Task: estimate the DFT (r2SCAN) result for CsLiZnF4 in No. 123 (at 2 GPa).
Answer: reciprocal of the direction-averaged inverse hole effective mass 1.593 mₑ

Q: What does revTPSS give for CdZnTe2 in R3m (-3.6% biaxial strain in the (0001) plane)?
A: The reciprocal of the direction-averaged inverse hole effective mass is 0.198 mₑ.

Task: estimate the r2SCAN+D3(BJ) result for Bi2As4SeTe8 in No. 8.
Answer: reciprocal of the direction-averaged inverse hole effective mass 0.209 mₑ

Q: What does DFT (PBEsol) give for K3TaNb2O9 in Cm (remark: doubtful)?
A: The reciprocal of the direction-averaged inverse hole effective mass is 1.533 mₑ.

Q: What does DFT (PBEsol) give for BaSrTi2O6 in Imm2 (remark: doubtful)?
A: The reciprocal of the direction-averaged inverse hole effective mass is 1.255 mₑ.

Task: estimate the DFT (PBEsol) result for InAl5N6 in No. 156 (+1.8% shear strain between [0001] and [11-20]).
Answer: reciprocal of the direction-averaged inverse hole effective mass 0.773 mₑ, strain energy 0.982 meV/atom and shear stress 1.546 GPa

Task: estimate the DFT (r2SCAN) result for hexagonal InGaO3 in No. 194 (at 6 GPa).
Answer: reciprocal of the direction-averaged inverse hole effective mass 1.601 mₑ

Task: estimate the DFT-LDA result for ordered Sn1.5Ge0.5SiN4 in No. 6 (+0.75% biaxial strain in the (100) plane) (remark: doubtful).
Answer: reciprocal of the direction-averaged inverse hole effective mass 1.716 mₑ

Task: estimate the DFT (PBEsol) result for SnSi5C6 in No. 156.
Answer: reciprocal of the direction-averaged inverse hole effective mass 0.606 mₑ

Task: estimate the PBE+D3(BJ) result for ordered MoSSe0.25Te0.75 in No. 8 (-0.8% biaxial strain in the (100) plane) (remark: doubtful).
Answer: reciprocal of the direction-averaged inverse hole effective mass 1.767 mₑ

Task: estimate the PBE+U result for ScBi2FeO6 in No. 146 (remark: doubtful).
Answer: reciprocal of the direction-averaged inverse hole effective mass 1.755 mₑ

Q: What does PBEsol+U give for Mg3Zn2CdS3Se3 in No. 157 (-2.4% uniaxial strain along [0001])?
A: The reciprocal of the direction-averaged inverse hole effective mass is 0.375 mₑ.

Task: estimate the LDA (VWN) result for h-BN in P63/mmc (+1.2% biaxial strain in the (0001) plane) (remark: doubtful).
Answer: reciprocal of the direction-averaged inverse hole effective mass 0.916 mₑ

Task: estimate the PBE+D3(BJ) result for ordered Cd0.25Mg0.25Zn0.5Se in No. 111 (+2.4% biaxial strain in the (110) plane).
Answer: reciprocal of the direction-averaged inverse hole effective mass 0.255 mₑ

Q: What does DFT-LDA give for ordered Zr0.5Hf0.5O2 in No. 30 (remark: doubtful)?
A: The reciprocal of the direction-averaged inverse hole effective mass is 2.396 mₑ.

Q: What does DFT (PBE) give for Sr2ZrSnO6 in No. 87 (remark: doubtful)?
A: The reciprocal of the direction-averaged inverse hole effective mass is 2.485 mₑ.

Task: estimate the DFT (PBEsol) result for ordered Ge0.5Si0.5O2 in No. 31 (+2.4% biaxial strain in the (001) plane).
Answer: reciprocal of the direction-averaged inverse hole effective mass 1.394 mₑ, strain energy 14.52 meV/atom and half-trace of the in-plane stress tensor (compression negative) 11.20 GPa

Q: What does DFT (r2SCAN) give for ZrGeO4 in No. 115 (remark: doubtful)?
A: The reciprocal of the direction-averaged inverse hole effective mass is 1.592 mₑ.

Task: estimate the rVV10 result for Mo2S2SeTe in P3m1.
Answer: reciprocal of the direction-averaged inverse hole effective mass 0.945 mₑ

Q: What does rev-vdW-DF2 give for ordered Zr0.25Ti0.75O2 in No. 21 (+0.5% uniaxial strain along [010]) (remark: doubtful)?
A: The reciprocal of the direction-averaged inverse hole effective mass is 2.645 mₑ.

Q: What does DFT (PBEsol) give for ordered K3Ta0.5Nb0.5Se4 in No. 146?
A: The reciprocal of the direction-averaged inverse hole effective mass is 1.088 mₑ.

Q: What does DFT-LDA give for Sr3ZrHfTiO9 in No. 38 (+1.5% biaxial strain in the (100) plane, other dimensions held)?
A: The reciprocal of the direction-averaged inverse hole effective mass is 1.369 mₑ, the strain energy is 7.229 meV/atom and the half-trace of the in-plane stress tensor (compression negative) is 6.080 GPa.

Q: What does DFT-LDA give for GaSc5N6 in No. 187?
A: The reciprocal of the direction-averaged inverse hole effective mass is 0.315 mₑ.

Task: estimate the rSCAN result for InAlPAs in Pmm2 (+3% shear strain between [100] and [001]).
Answer: reciprocal of the direction-averaged inverse hole effective mass 0.233 mₑ, strain energy 3.470 meV/atom and shear stress 1.538 GPa